First-principles data

We ran PBEsol+D3(BJ) on CdHg3I8 [P-42m] and found that its hole effective mass (harmonic mean over directions) is 0.531 m_0. We ran WC on AlIn2Ga3N6 [Cm] (+0.5% uniaxial strain along [100]) and found that its hole effective mass (harmonic mean over directions) is 0.327 m_0. We ran PBE+D3 on LiLaSn2O6 [P4/mmm] (remark: doubtful) and found that its hole effective mass (harmonic mean over directions) is 2.268 m_0. We ran PBEsol on HfCSi4N8 [Pm] and found that its hole effective mass (harmonic mean over directions) is 1.192 m_0. We ran PBE+D3(BJ) on ordered In0.5Ga0.5N [Cm] (+5.4% shear strain between [100] and [010]) and found that its hole effective mass (harmonic mean over directions) is 0.125 m_0, its strain energy E_s is 7.416 meV per atom and its shear stress component is 3.212 GPa. When ScGaN2 [P3m1] (+1.8% shear strain between [11-20] and [0001]) is calculated with LDA, the hole effective mass (harmonic mean over directions) is 0.721 m_0. We ran LDA+U on Cu2CdSnO4 [C2/m] (remark: doubtful: the gap is so narrow that the bands may be inverted) and found that its hole effective mass (harmonic mean over directions) is 2.237 m_0. When Hf2Si3C5 [R3m] is calculated with PBE, the hole effective mass (harmonic mean over directions) is 0.433 m_0, the c11 is 303.1 GPa, the c12 is 97.37 GPa, the c13 is 97.38 GPa and the c33 is 357.2 GPa. When HfGe2SiO8 [C2] is calculated with PBE (remark: doubtful), the hole effective mass (harmonic mean over directions) is 4.149 m_0. We ran PBE on ordered AlSb0.5As0.5 [P-4m2] and found that its hole effective mass (harmonic mean over directions) is 0.177 m_0, its shear modulus (VRH average) is 33.40 GPa, its Young's modulus E in the Hill approximation is 83.83 GPa, its c11 is 107.6 GPa and its c12 is 21.96 GPa. When yttrium niobate [P-4m2] (at 8 GPa) is calculated with r²SCAN, the hole effective mass (harmonic mean over directions) is 1.282 m_0. We ran PBE on Si2GeN4 [P2_1/m] (+2% uniaxial strain along [100], other dimensions held) and found that its hole effective mass (harmonic mean over directions) is 1.148 m_0.